Simulation summary

c-Si, C interstitial, charge -1, spin 1/2, about Cs symmetry, nucleus: Si with 1 C at 1.76 Å and 2 Si at 2.28 Å, with the most spin; r2SCAN on HSE06 geometries (remark: the isotropic part lacks core polarization); ²⁹Si a_iso -151 MHz; axial spin-dipolar term b of the ²⁹Si A-tensor (A∥ = a_iso + 2b) -41.6 MHz
β-Si3N4 (P63/m), Sb on N's site, charge +1, spin 1/2, on the N site with 3 Si at a mean 1.74 Å, about Cs symmetry, nucleus: Si with 4 N at 1.70 to 1.84 Å, 4.99 Å from the atom with the most spin; PBEsol on HSE06 geometries (remark: this charge is never the stable one; the isotropic part lacks core polarization); ²⁹Si a_iso -13.3 MHz; axial spin-dipolar term b of the ²⁹Si A-tensor (A∥ = a_iso + 2b) -0.95 MHz
4H-SiC, Mg at the Si position, 4H polytype, charge 0, spin 1, on the quasi-cubic site of Si, about Cs symmetry, nucleus: Si with 4 C at 1.85 to 1.90 Å, 3.76 Å from the atom with the most spin, mean of 2 alike; HSE06 (remark: the isotropic part lacks core polarization); ²⁹Si a_iso 13.7 MHz; axial spin-dipolar term b of the ²⁹Si A-tensor (A∥ = a_iso + 2b) -0.96 MHz